Task: estimate the rev-vdW-DF2 result for the band of the rock of CH3 bonded to O (4 modes per cell) at the reacting site after the step O-H* + SiPh(OMe)3 → O-SiPh(OMe)2* + MeOH on hydroxylated α-cristobalite SiO2(101) (single silanols, 4.9 OH/nm²) (slab model with a cell area of 1.6 nm²) (remark: such values missed their lab check in r2SCAN+rVV10; the product may have lower forms).
Answer: intensity-weighted ⟨ν̃_harm⟩ 1156 cm-1

Q: What does scalar-relativistic r2SCAN give for the C + Hf system (two neutral atoms in free space) (lowest-energy electronic state found)?
A: The energy separation of the two lowest-lying electronic configurations found at an internuclear distance of 0.2 Å is 0.10 eV, the energy separation of the two lowest-lying electronic configurations found at an internuclear distance of 0.25 Å is 0.59 eV, the energy separation of the two lowest-lying electronic configurations found at an internuclear distance of 0.3 Å is 0.93 eV, the energy separation of the two lowest-lying electronic configurations found at an internuclear distance of 0.35 Å is 0.87 eV, the energy separation of the two lowest-lying electronic configurations found at an internuclear distance of 0.4 Å is 0.77 eV and the energy separation of the two lowest-lying electronic configurations found at an internuclear distance of 0.45 Å is 0.71 eV.

Q: What does HSE06 on r2SCAN geometries give for a Ga atom (neighbours O at 1.81, 1.84 and 1.92 Å; H at 1.64 Å; nearest metal Zn at 3.05 Å; 1.64 Å from the defect) at an O vacancy holding two H (charge 0; as two H on metals; the missing O was bonded to 1 In, 1 Ga and 2 Zn; nearest metals Ga at 1.9 Å, Zn at 2.2 Å, In at 2.4 Å, Zn at 2.5 Å and Ga at 3.5 Å) in a-InGaZnO4 (cooling rate 3 K/ps) (remark: such values missed their lab check; a learned potential made the glass)?
A: The C_Q (e²qQ/h) of ⁷¹Ga is -15.8 MHz and the quadrupolar asymmetry is 0.25.

Q: What does r2SCAN on HSE06 geometries give for the complex formed by Si substituting for Al and a vacant O site in corundum (Al2O3) (charge 0, spin 1/2, about C1 symmetry, nucleus: O with 1 Si at 1.78 Å and 3 Al at 1.86 to 2.03 Å, 1.78 Å from the atom with the most spin) (remark: this charge is never the stable one)?
A: The ¹⁷O NQCC is 3.03 MHz and the ∫(ρ↑ − ρ↓) dV over the atom's Voronoi cell is 0.024 electrons.

Q: What does r2SCAN+rVV10 give for the band of the O-H stretch of hydrogen-bonded OH2 bonded to Al (the highest in wavenumber of 6 such; one mode per cell) on AlN(0001), with OH on three in four of the top Al atoms and H2O on the rest (1.0 nm² cell) (remark: the slab has an unscreened polarization field)?
A: The mean internuclear distance r of the bonds taking part in the stretch is 0.990 angstrom and the length of the H···O hydrogen bond is 1.90 angstrom.

Task: estimate the PBE0-D3(BJ)//ωB97X-D3(BJ) result for the gas-phase dissociative ionization e⁻ + MoCp2(NH2)2 → MoCp2(NH2) + NH2⁺ + 2 e⁻ (remark: not checked against measurements).
Answer: thermochemical threshold at 0 K 13.08 eV

Q: What does RPBE ΔSCF on r2SCAN+rVV10 geometries give for a Cl atom (bonded to 3 Cu of the surface) of the adsorbed product of the step MoO2Cl2 → MoO2Cl* + Cl* on bare Cu(111) surface (surface coverage 1.14 nm⁻²) (remark: not checked against measurements; the product may have lower forms)?
A: The Cl 2p3/2 BE shift (after adding the work function of the surface without adsorbates, reference: Cl attached to Mo in MoO2Cl2 vapor) is -3.44 eV.

Q: What does r2SCAN+rVV10 give for the reaction SiH2Cl2(g) → SiHCl2* + H* (dissociative adsorption) at the two atoms of the upper terrace's last dimer (bare Si and bare Si) on Si(001)-(2×1):H surface with SB steps of the rebonded type, bare only at the reaction site (4.73 nm² simulation cell)?
A: The ΔZPE‡ (transition state minus adsorbed state) is -0.02 eV, the zero-point energy correction to the transition-state energy relative to the separated reactants is -0.01 eV, the ZPE correction to the adsorption energy of the unreacted adsorbed state is 0.00 eV and the zero-point energy correction to the reaction energy from the separated reactants to the product is 0.02 eV.

Task: estimate the r2SCAN result for the complex formed by H at an interstitial site and N at an interstitial site in monoclinic HfO2 (space group P21/c) (spin magnetic moments of 1 and 0 μB in charge states -1 and -2, respectively, metastable in charge state -2) (remark: one charge is never the lowest (negative U); the same atoms are lower as another defect).
Answer: ΔQ (-1/-2) 3.89 amu^½ Å and ΔR_max between charge states -1 and -2 0.29 angstrom

Task: estimate the RPBE//r2SCAN+rVV10 result for the removal of one surface atom as Mo(g) on S/Mo(110) with 4.8 S atoms nm⁻² adsorbed on the originally clean surface (in-plane supercell area: 0.84 nm2) (remark: not checked against measurements; an upper bound).
Answer: removal energy of the most easily removed site found, with surface species providing any ligands 6.54 eV

Task: estimate the transition-state theory on r2SCAN+rVV10 result for trichloro(cyclopentadienyl)hafnium adsorbed on a full inhibitor layer of (dimethylamino)trimethylsilane (bound by SiMe3(NMe2) → SiC5H14N* + ½ H2; 1.9 per nm²) on pristine Ru(0001) (surface cell area 1.57 nm², p = 10 Pa) (remark: not checked against measurements; it binds more strongly between the inhibitors; rates may be too high at low temperature; with estimated vibrations).
Answer: log10 of the equilibrium fractional coverage by the intact molecule at 250 °C, ignoring reactions -9.9

Q: What does r2SCAN give for O segregant at the Al-terminated Cu(111)/α-Al2O3(0001) coincidence interface (interfacial solute density of one atom per 0.72 nm², 13:4 surface cells in coincidence at 13.9°, Al2O3 side strained by -4.2% and -4.2%) (remark: not checked against measurements; an idealized interface, with no sites tried inside the Al2O3; the cell's two interfaces act on each other across the thin layer)?
A: The ΔE_seg for the lowest-energy segregation site, bulk Cu interstitial reference (negative = attractive) is -2.83 eV.